Task: estimate the r2SCAN+rVV10 result for monolayer SnS on ZrTe2.
Answer: Wad (unrelaxed) 0.315 J m⁻², interfacial spacing 3.32 Å, work function Φ of the contact 5.02 eV and sheet-induced vacuum level shift -0.223 eV

Q: What does r2SCAN+rVV10 with HSE06 band edges give for LiNbO3(11−20) covered by Rh(001)?
A: The electron injection barrier is 1.32 eV.

Task: estimate the HSE06 + SOC result for the AlAs1−xSbx (x = 0.6875)/In0.1875Al0.4375Ga0.375Sb heterojunction, pseudomorphic on In0.875Ga0.125As(001).
Answer: conduction-band offset (In0.1875Al0.4375Ga0.375Sb minus AlAs0.3125Sb0.6875) 0.0708 eV, valence-band offset (AlAs0.3125Sb0.6875 minus In0.1875Al0.4375Ga0.375Sb) -0.522 eV, theoretical bandgap of AlAs0.3125Sb0.6875 1.47 eV and theoretical bandgap of In0.1875Al0.4375Ga0.375Sb 1.01 eV

Q: What does r2SCAN+rVV10 give for Pnma GdGaO3(110)/Pmc21 AlGaN2(010) [wurtzite (10-10)]?
A: The work of separation per unit area is 2.08 J m⁻², the shortest film–substrate distance is 1.87 Å and the interfacial dipole shift is -0.134 eV.

Task: estimate the r2SCAN+rVV10 with HSE06 band edges result for Na2O(111) covered by Pd(111).
Answer: electron injection barrier 2.54 eV

Q: What does r2SCAN+rVV10 with HSE06 band edges give for the Pm-3m SrZrO3(100)/P4mm BaTiO3(100) heterojunction?
A: The valence-band offset (SrZrO3 minus BaTiO3) is -0.161 eV and the conduction-band offset (SrZrO3 minus BaTiO3) is 1.40 eV.

Task: estimate the r2SCAN+rVV10 with HSE06 band edges result for the MoSe2/PtSTe vdW heterojunction (remark: this method failed a lab check: barrier for holes).
Answer: valence-band offset (PtSTe minus MoSe2) 0.597 eV

Q: What does r2SCAN with HSE06 band edges give for a La3Mg gate on Al2O3 (remark: a learned potential made the glass; doubtful)?
A: The hole injection barrier is 5.02 eV.

Task: estimate the HSE06 + SOC result for the AlxGa1−xN (x = 0.0625)/InxAl1−xN (x = 0.375) heterojunction, pseudomorphic on ZnO(0001) (remark: this method failed a lab check: barrier for holes).
Answer: valence-band offset (Al0.0625Ga0.9375N minus In0.375Al0.625N) 0.0343 eV

Q: What does HSE06 with r2SCAN's spin-orbit shift give for MoTe2 on PtTeS (remark: unreliable, as it has next to no gap)?
A: The theoretical bandgap of PtTeS is 1.23 eV and the theoretical bandgap of MoTe2 is 1.37 eV.

Q: What does r2SCAN+rVV10 give for the 1T-TaS2 bilayer?
A: The kn is 72.8 GPa/nm, the tangential stiffness is 23.6 GPa/nm and the van der Waals gap (nucleus to nucleus) is 2.94 Å.

Task: estimate the r2SCAN+rVV10 result for R-3m CuAlO2(01-12)/P63/mmc MoTe2(0001).
Answer: work of separation per unit area 0.485 J m⁻², shortest film–substrate distance 3.14 Å and interfacial dipole shift 0.138 eV

Task: estimate the HSE06 with r2SCAN's spin-orbit shift result for the BN/PtSeS vdW heterojunction.
Answer: theoretical bandgap of PtSeS 2.11 eV and theoretical bandgap of BN 5.65 eV

Task: estimate the r2SCAN+rVV10 result for P6/mmm SrPd5(0001)/F-43m SiGe(110) (remark: this method failed a lab check: work of separation).
Answer: work of separation per unit area 3.88 J m⁻²

Task: estimate the dielectric-dependent PBE0 result for the GaN–Al0.7Si0.3ON0.43 interface (remark: a learned potential made the glass).
Answer: theoretical gate dielectric bandgap 6.12 eV

Q: What does r2SCAN+rVV10 give for Cmce Bi2TeO6(010)/Fm-3m SrO(100)?
A: The work of separation per unit area is 1.40 J m⁻², the shortest film–substrate distance is 2.29 Å and the interfacial dipole shift is 3.27 eV.

Q: What does r2SCAN+rVV10 give for P63mc ZnO(10-10)/C2/m As2Te3(100)?
A: The work of separation per unit area is 0.402 J m⁻², the shortest film–substrate distance is 2.65 Å and the interfacial dipole shift is 0.771 eV.

Task: estimate the r2SCAN+rVV10 result for monolayer ZrSe2 on Ta(110) (remark: the sheet didn't stay whole).
Answer: Wad (unrelaxed) 2.69 J m⁻², interfacial spacing 2.15 Å, work function Φ of the contact 4.92 eV and sheet-induced vacuum level shift -0.206 eV

Task: estimate the r2SCAN+rVV10 with HSE06 band edges result for the R-3 MnTiO3(01-12)/Pbam Ca2SnO4(010) heterojunction.
Answer: valence-band offset (MnTiO3 minus Ca2SnO4) 1.42 eV and conduction-band offset (MnTiO3 minus Ca2SnO4) 0.305 eV

Task: estimate the HSE06 + SOC result for the InxAl1−xN (x = 0.125)/GaN heterojunction, pseudomorphic on AlN(0001) (remark: this method failed a lab check: barrier for holes).
Answer: valence-band offset (In0.125Al0.875N minus GaN) -0.557 eV

Task: estimate the r2SCAN+rVV10 result for Fm-3m Ag(111)/I-4 Ti3Ge(110).
Answer: work of separation per unit area 2.30 J m⁻², shortest film–substrate distance 2.72 Å and contact potential difference V_CPD 0.708 eV

Q: What does r2SCAN+rVV10 give for F-43m GaAs(110)/Pm-3m BaSnO3(110), lattice match 4?
A: The work of separation per unit area is 1.08 J m⁻², the shortest film–substrate distance is 1.79 Å and the interfacial dipole shift is -0.0309 eV.

Q: What does r2SCAN+rVV10 give for Fm-3m Cu(100)/I41/a AgTcO4(001)?
A: The shortest film–substrate distance is 1.91 Å and the interfacial dipole shift is -1.11 eV.

Task: estimate the r2SCAN+rVV10 result for P2/c ScTaO4(110)/F-43m InP(110).
Answer: work of separation per unit area 0.488 J m⁻², shortest film–substrate distance 2.23 Å and interfacial dipole shift -0.291 eV